- Y$_{2}$H$_{2}$SeS$_{3}$ in Pm, No. 6, +0.75% uniaxial strain along [010]: rVV10 (remark: without LO-TO splitting) ω$_{max}$(Γ) 2536 cm^-1